We ran r2SCAN+rVV10 with HSE06 band edges on a monoclinic B₄C (010)/orthorhombic CaBr₂ (010) junction and found that its VBO (B₄C − CaBr₂) is 1.72 eV and its CBO (B₄C − CaBr₂) is -0.38 eV. When Fm-3m Cs2PbCl6(110) on C2/m BiSe2(100) is calculated with r2SCAN+rVV10 with HSE06 band edges, the VBO (Cs₂PbCl₆ − BiSe₂) is -2.06 eV and the CBO (Cs₂PbCl₆ − BiSe₂) is -0.33 eV. We ran r2SCAN+rVV10 with dielectric-dependent hybrid r2SCAN band edges on a tetragonal CdSiAs₂ (101)/tetragonal AgGaS₂ (101) junction (remark: this method missed its lab check) and found that its VBO (CdSiAs₂ − AgGaS₂) is 0.53 eV and its CBO (CdSiAs₂ − AgGaS₂) is -0.58 eV. When R-3m Bi2Te3(0001) on F-43m BeSe(110) is calculated with r2SCAN+rVV10 with HSE06 band edges, the VBO (Bi₂Te₃ − BeSe) is 1.10 eV and the CBO (Bi₂Te₃ − BeSe) is -2.15 eV. When a cubic PbS (100)/tetragonal Ga₂AsP (100) [zincblende (110)] junction is calculated with r2SCAN+rVV10 with HSE06 band edges (remark: this method missed its lab check), the VBO (PbS − Ga₂AsP) is 0.04 eV and the CBO (PbS − Ga₂AsP) is -1.42 eV. We ran r2SCAN+rVV10 with dielectric-dependent hybrid r2SCAN band edges on a cubic GaAs (100)/cubic CuBr (100) junction, fit 2 (remark: not checked against measurements) and found that its VBO (GaAs − CuBr) is 0.26 eV. As measured, the interface of GaAs with CuBr has a valence band offset of 0.85 eV (GaAs's edge is the higher, photoemission). When a tetragonal ZnSnAs₂ (101)/tetragonal AgInSe₂ (101) junction, fit 2 is calculated with r2SCAN+rVV10 with HSE06 band edges (remark: this method missed its lab check), the VBO (ZnSnAs₂ − AgInSe₂) is 0.45 eV and the CBO (ZnSnAs₂ − AgInSe₂) is 0.21 eV. We ran r2SCAN+rVV10 with HSE06 band edges on a pyrite-type PtAs₂ (110)/spinel Mg₂GeO₄ (110) junction and found that its VBO (PtAs₂ − Mg₂GeO₄) is 3.06 eV and its CBO (PtAs₂ − Mg₂GeO₄) is -1.55 eV. We ran r2SCAN+rVV10 with HSE06 band edges on a fergusonite GdNbO₄ (110)/post-perovskite CaPtO₃ (001) junction (remark: 4f levels left out) and found that its VBO (GdNbO₄ − CaPtO₃) is -0.82 eV and its CBO (GdNbO₄ − CaPtO₃) is 1.27 eV. When an orthorhombic FeSe₂ (001)/GaSe (0001) [P6₃/mmc] junction is calculated with r2SCAN+rVV10 with HSE06 band edges, the VBO (FeSe₂ − GaSe) is -0.08 eV and the CBO (FeSe₂ − GaSe) is -0.32 eV. We ran r2SCAN+rVV10 with HSE06 band edges on a trigonal SrMg₂Bi₂ (0001)/cubic GaAs (111)B junction (remark: this method missed its lab check) and found that its VBO (SrMg₂Bi₂ − GaAs) is 0.23 eV. When a hexagonal SrTa₄O₁₁ (101̄2)/cubic ScN (100) junction is calculated with r2SCAN+rVV10 with HSE06 band edges, the VBO (SrTa₄O₁₁ − ScN) is -2.66 eV and the CBO (SrTa₄O₁₁ − ScN) is 1.31 eV. We ran r2SCAN+rVV10 with HSE06 band edges on an orthorhombic BaBr₂ (001)/trigonal GeO₂ (101̄0) junction and found that its VBO (BaBr₂ − GeO₂) is 2.22 eV and its CBO (BaBr₂ − GeO₂) is 1.98 eV. When a chalcopyrite MgGeP₂ (001)/tetragonal ZnGeAs₂ (100) junction is calculated with r2SCAN+rVV10 with HSE06 band edges (remark: not checked against measurements), the VBO (MgGeP₂ − ZnGeAs₂) is -0.73 eV and the CBO (MgGeP₂ − ZnGeAs₂) is 0.33 eV. We ran r2SCAN+rVV10 with HSE06 band edges on a tetragonal Ba₄As₂O (101)/rhombohedral Sr₃P₂O₈ (0001) junction and found that its VBO (Ba₄As₂O − Sr₃P₂O₈) is 3.64 eV and its CBO (Ba₄As₂O − Sr₃P₂O₈) is -2.76 eV. When a tetragonal PdS (110)/rhombohedral CuRhO₂ (101̄4) junction is calculated with r2SCAN+rVV10 with HSE06 band edges (remark: this method missed its lab check), the VBO (PdS − CuRhO₂) is -0.03 eV. We ran r2SCAN+rVV10 on F-43m InSb(100) on I-42d ZnSnSb2(100), fit 3 (remark: not checked against measurements) and found that its VBO (InSb − ZnSnSb₂) is -0.14 eV and its CBO (InSb − ZnSnSb₂) is -0.31 eV. When a rhombohedral GeTe (112̄0)/tetragonal ZnGeP₂ (110) junction is calculated with r2SCAN+rVV10 with HSE06 band edges (remark: this method missed its lab check), the VBO (GeTe − ZnGeP₂) is 0.75 eV. When P63/mmc MoS2(0001) on P63mc AlN(0001)A is calculated with r2SCAN+rVV10 with HSE06 band edges, the VBO (MoS₂ − AlN) is 2.96 eV and the CBO (MoS₂ − AlN) is -1.24 eV. When an orthorhombic MgSiN₂ (010)/trigonal SiO₂ (101̄0) junction is calculated with r2SCAN+rVV10 with HSE06 band edges, the VBO (MgSiN₂ − SiO₂) is 2.73 eV and the CBO (MgSiN₂ − SiO₂) is 0.45 eV. When a trigonal GeO₂ (101̄0)/hexagonal MoSe₂ (0001) junction is calculated with r2SCAN+rVV10 with HSE06 band edges, the VBO (GeO₂ − MoSe₂) is -4.21 eV and the CBO (GeO₂ − MoSe₂) is -0.17 eV. We ran r2SCAN+rVV10 with HSE06 band edges on R-3m Bi2Te3(0001) on P63/mmc WS2(0001) and found that its VBO (Bi₂Te₃ − WS₂) is 0.22 eV and its CBO (Bi₂Te₃ − WS₂) is -1.19 eV. When an orthorhombic SnS (100)/tetragonal Ga₂AsP (100) [zincblende (110)] junction is calculated with r2SCAN+rVV10 with HSE06 band edges (remark: this method missed its lab check), the VBO (SnS − Ga₂AsP) is -0.06 eV. When a chalcopyrite AgGaTe₂ (101)/cubic PbS (111) junction is calculated with r2SCAN+rVV10 with HSE06 band edges (remark: this method missed its lab check), the VBO (AgGaTe₂ − PbS) is 0.02 eV and the CBO (AgGaTe₂ − PbS) is 0.78 eV.